First-principles data

We ran HSE06-D3(BJ)//r2SCAN+rVV10 on the reaction SiH2* → SiH* + H* (decomposition of an adsorbed fragment; the group's H moves to a surface Si atom that is bonded to its site) bridging neighbouring atoms of two dimers in one row (Si and Si) on otherwise clean Si(001)-2×1, strained by +3.0% in its plane (2.51 nm² cell) (remark: not checked against measurements; a bare dimer is flat rather than buckled in some state; a state with two lone dangling bonds may have a lower, spin-polarized form; on this stretched face a flat dimer may be lower; the reference surface isn't in its lowest form) and found that its energy of the products relative to the reactants is 0.14 eV. When C2H5* → CH3CH* + H* on the Si-terminated CoSi2(111) surface is calculated with r2SCAN+rVV10//rev-vdW-DF2 (remark: not checked against measurements), the surface reaction energy ΔE, each adsorbate in its own cell is 0.19 eV.